Calculated properties

Formula & Symmetry & Case & Theory & Remark & Result \\
\hline
monoclinic ZrO$_2$ & - & Cu$_\text{Zr}$, charge -1 & r²SCAN & such values missed their lab check; the ground state's spin is unsure & initial-state O 1s binding-energy shift from the perfect crystal (one atom 1.8 Å from the defect's centre) 0.33 eV; initial-state O 1s binding-energy shift from the perfect crystal (one atom 1.9 Å from the defect's centre, the 3rd highest in value of 3 sorts there) 0.32 eV; initial-state O 1s binding-energy shift from the perfect crystal (one atom 1.9 Å from the defect's centre, the 2nd highest in value of 3 sorts there) 0.39 eV; initial-state O 1s binding-energy shift from the perfect crystal (one atom 1.9 Å from the defect's centre, the highest in value of 3 sorts there) 0.57 eV; initial-state O 1s binding-energy shift from the perfect crystal (one atom 2.9 Å from the defect's centre) -0.70 eV; initial-state O 1s binding-energy shift from the perfect crystal (one atom 3.0 Å from the defect's centre, the lower in value of 2 sorts there) -0.63 eV \\
ZrSiO$_4$ & I4$_1$/amd & V$_\text{O}$-N$_\text{O}$ complex, charge +3 & r²SCAN & such values missed their lab check & initial-state O 1s binding-energy shift from the perfect crystal (one atom 3.2 Å from the defect's centre, the higher in value of 2 sorts there) 1.21 eV; initial-state O 1s binding-energy shift from the perfect crystal (one atom 3.3 Å from the defect's centre) 1.03 eV; initial-state Si 2p binding-energy shift from the perfect crystal (one atom 3.5 Å from the defect's centre) 1.24 eV; initial-state Si 2p binding-energy shift from the perfect crystal (one atom 3.6 Å from the defect's centre) 1.08 eV; initial-state O 1s binding-energy shift from the perfect crystal (one atom 3.7 Å from the defect's centre) 0.53 eV; initial-state O 1s binding-energy shift from the perfect crystal (one atom 3.8 Å from the defect's centre) 0.53 eV \\
monoclinic HfO2 & P21/c & Si on Hf's site next to interstitial Li, charge +1 & r²SCAN & such values missed their lab check & initial-state O 1s binding-energy shift from the perfect crystal (one atom 2.7 Å from the defect's centre, the highest in value of 3 sorts there) 0.71 eV; initial-state O 1s binding-energy shift from the perfect crystal (one atom 2.9 Å from the defect's centre) 0.37 eV; initial-state O 1s binding-energy shift from the perfect crystal (one atom 3.0 Å from the defect's centre) 0.28 eV; initial-state O 1s binding-energy shift from the perfect crystal (one atom 3.9 Å from the defect's centre) 0.07 eV \\
ZrHfO$_4$ & Pc & Ta$_\text{Hf}$-C$_\text{O}$ complex, polar orthorhombic phase, Hf and Zr in alternate (001) planes, charge -1, on the O site with 2 Hf at 2.12 to 2.24 Å and 2 Zr at 2.15 to 2.26 Å & r²SCAN & such values missed their lab check & initial-state O 1s binding-energy shift from the perfect crystal (one atom 3.3 Å from the defect's centre) -0.19 eV; initial-state O 1s binding-energy shift from the perfect crystal (mean over 2 atoms 3.4 Å from the defect's centre) -0.21 eV; initial-state O 1s binding-energy shift from the perfect crystal (one atom 3.5 Å from the defect's centre) -0.21 eV; initial-state O 1s binding-energy shift from the perfect crystal (one atom 3.9 Å from the defect's centre) -0.22 eV; initial-state O 1s binding-energy shift from the perfect crystal (one atom 4.7 Å from the defect's centre) -0.25 eV; initial-state O 1s binding-energy shift from the perfect crystal (one atom 4.9 Å from the defect's centre) -0.26 eV \\
C-type Sc$_2$O$_3$ & - & V$_\text{Sc}$-V$_\text{O}$ complex, charge -3, on the Sc site with 6 O at 2.12 Å & r²SCAN & such values missed their lab check & initial-state O 1s binding-energy shift from the perfect crystal (mean over 2 atoms 2.4 Å from the defect's centre) -1.29 eV; initial-state O 1s binding-energy shift from the perfect crystal (mean over 2 atoms 2.8 Å from the defect's centre) -1.31 eV; initial-state O 1s binding-energy shift from the perfect crystal (one atom 3.2 Å from the defect's centre) -0.54 eV; initial-state O 1s binding-energy shift from the perfect crystal (one atom 3.3 Å from the defect's centre) -0.64 eV; initial-state O 1s binding-energy shift from the perfect crystal (one atom 3.4 Å from the defect's centre, the lower in value of 2 sorts there) -1.31 eV; initial-state O 1s binding-energy shift from the perfect crystal (one atom 3.4 Å from the defect's centre, the higher in value of 2 sorts there) -0.60 eV \\
alpha-Al2O3 & R-3c & N on O's site next to Y on Al's site, charge +1 & r²SCAN & such values missed their lab check & initial-state O 1s binding-energy shift from the perfect crystal (one atom 2.4 Å from the defect's centre) 0.31 eV; initial-state O 1s binding-energy shift from the perfect crystal (one atom 2.5 Å from the defect's centre) 0.10 eV; initial-state O 1s binding-energy shift from the perfect crystal (one atom 2.6 Å from the defect's centre, the lower in value of 2 sorts there) 0.19 eV; initial-state O 1s binding-energy shift from the perfect crystal (one atom 2.6 Å from the defect's centre, the higher in value of 2 sorts there) 2.96 eV; initial-state O 1s binding-energy shift from the perfect crystal (one atom 2.7 Å from the defect's centre, the lower in value of 2 sorts there) 0.10 eV; initial-state O 1s binding-energy shift from the perfect crystal (one atom 2.7 Å from the defect's centre, the higher in value of 2 sorts there) 0.69 eV \\
hexagonal La$_2$O$_3$ & - & O$_\text{i}$-Y$_\text{La}$ complex, charge 0, on the O site with 6 La at 2.73 Å & r²SCAN & such values missed their lab check & initial-state O 1s binding-energy shift from the perfect crystal (one atom 3.3 Å from the defect's centre) 0.02 eV; initial-state O 1s binding-energy shift from the perfect crystal (mean over 2 atoms 3.4 Å from the defect's centre) -0.04 eV; initial-state O 1s binding-energy shift from the perfect crystal (one atom 3.8 Å from the defect's centre) 0.02 eV; initial-state O 1s binding-energy shift from the perfect crystal (one atom 4.2 Å from the defect's centre) 0.06 eV; initial-state O 1s binding-energy shift from the perfect crystal (one atom 4.4 Å from the defect's centre) -0.01 eV; initial-state O 1s binding-energy shift from the perfect crystal (one atom 4.8 Å from the defect's centre) -0.09 eV \\
alpha-quartz GeO$_2$ & P3$_1$21 & P$_\text{Ge}$-N$_\text{O}$ complex, charge 0 & r²SCAN & such values missed their lab check & initial-state O 1s binding-energy shift from the perfect crystal (one atom 3.3 Å from the defect's centre, the higher in value of 2 sorts there) 0.04 eV; initial-state Ge 2p binding-energy shift from the perfect crystal (one atom 3.4 Å from the defect's centre) 0.31 eV; initial-state O 1s binding-energy shift from the perfect crystal (one atom 3.5 Å from the defect's centre) 0.12 eV; initial-state Ge 2p binding-energy shift from the perfect crystal (one atom 3.6 Å from the defect's centre) 0.33 eV; initial-state O 1s binding-energy shift from the perfect crystal (mean over 2 atoms 3.6 Å from the defect's centre) -0.31 eV; initial-state O 1s binding-energy shift from the perfect crystal (one atom 3.7 Å from the defect's centre) -0.05 eV \\